First-principles data

Cu$_{2}$AgInTiSe$_{4}$ (P$\bar{4}$2m) / HSE06 / calculated energy band gap: 2.0 eV
NiAl5 (P4/mmm), (110) surface, 9.9 Å film / HLE17 / work function: 5.1 eV
ordered Ca$_{5}$N$_{2}$Se$_{0.5}$S$_{1.5}$ (P1) / r2SCAN / ΔH$_{mix}$ relative to Ca$_{5}$N$_{2}$Se$_{2}$ (C2/m) and Ca$_{5}$N$_{2}$S$_{2}$ (C2/m): 1.433 meV atom⁻¹
Ti6Ru4CuRh (I4/mmm) / SOGGA / E$_{form}$: -0.6 eV atom⁻¹
Mo2SeTe3 (Cm) / r²SCAN+rVV10 / hole conductivity effective mass (directional harmonic mean): 1.358 m₀
Pd$_{2}$Si (P31m), Sb dopant on a Si site (Sb$_{\mathrm{Si}}$) (site 2 of 2), 1 of 9 replaced / r2SCAN / electronic DOS in a window of about ±0.4 eV centered on the Fermi energy: 0.182 states/eV per atom
Fe3Ir (Fm-3m), neutral Fe-on-Ir antisite, 32-atom cell, Ir-rich / PBEsol / formation energy: -0.2 eV
(110) Ti$_{2}$VIr$_{3}$ surface (P4/mmm), slab thickness = 8.0 Å / r2SCAN / electronic DOS in a window of about ±0.2 eV centered on the Fermi energy: 0.861 states/eV per atom
Mg2PdGa3 (P63/mmc), (10-10) surface, 13.6 Å film / HSE06 / work function: 3.9 eV
Ca$_{3}$Mg$_{2}$Al (P4/mmm) / PET-MAD-S 1.6 (machine-learned potential) / E$_{form}$: -0.1 eV atom⁻¹
(100) ordered Cd$_{0.4}$Zn$_{0.6}$S$_{0.2}$Se$_{0.8}$ surface (C2), slab thickness = 4.6 Å / PBEsol / surface energy σ: 0.6 J m⁻²
MgCd$_{2}$Se$_{2}$Te (Cmc2$_{1}$) / r2SCAN / ρ: 4.943 g cm⁻³ / average nearest-neighbor distance: 2.649 Å / a-axis length: 4.398 Å / b-axis length: 22.83 Å / cell length c: 7.155 Å / average distance from Cd to its 4 nearest neighbors: 2.742 Å
GaAlS$_{3}$ (Pnma) / PET-OMat-S (machine-learned potential) / bulk modulus B$_{0}$: 40 GPa
LiAgGa$_{2}$S$_{4}$ (I$\bar{4}$) / HSE06 / calculated max. energy gap near E$_{F}$: 3.249 eV / calculated energy gap between occupied and unoccupied states: 3.249 eV
ordered SrSi$_{0.25}$Ge$_{0.75}$F (Pm) / HSEsol / calculated energy band gap: 1.2 eV
CoTeO3 (Pnma), (100) surface, 12.0 Å film / HSE06 (remark: not the ground state) / surface energy σ: 0.4 J m⁻²
Ti2AlC MAX phase (P63/mmc), Co substituting for Ti, 1 in 16 / vdW-DF-cx (remark: doubtful: it includes the strain energy of another functional's geometry) / ΔE$_{sub}$: 2.3 eV
Cs$_{3}$Tl$_{2}$GaO$_{6}$ (C2/m) / PBEsol / V/N: 17 Å³/atom
IrAl3 (P63/mmc), (0001) surface, 7.7 Å film / LDA / electronic DOS in a window of about ±0.2 eV centered on the Fermi energy: 0.650 states/eV per atom
(0001) MgMn$_{2}$F$_{6}$ surface (R$\bar{3}$), slab thickness = 10.1 Å / r²SCAN+rVV10 / ionisation energy: 6.4 eV
SnGeSe4 (P1), Te substituting for Se (site 3 of 4), 1 in 24 / r2SCAN / calculated max. energy gap near E$_{F}$: 1.660 eV / calculated energy gap between occupied and unoccupied states: 1.660 eV
Ni8Ga2Sb, (001) film, about 11 Å thick (on the ordered crystal's own axes), with Co for the outermost Ni / PBEsol / work function: 4.5 eV
chalcopyrite AgInS2 (I-42d), Ta substituting for Ag, 1 in 10 / r2SCAN (remark: doubtful: the moment doesn't fit the electron count, so bands are partly filled on this k-mesh) / calculated max. energy gap near E$_{F}$: 0.758 eV / calculated energy gap between occupied and unoccupied states: 0.000 eV [experiment: undoped AgInS2 (chalcopyrite, I-42d): band gap = 1.91 eV (300 K, direct, unpolarised light, photoconductivity)]
Al$_{6}$P$_{5}$Sb (P3m1), S dopant on a P site (S$_{\mathrm{P}}$) (site 5 of 5), 1 of 15 replaced / r2SCAN / ΔE$_{sub}$: 0.5 eV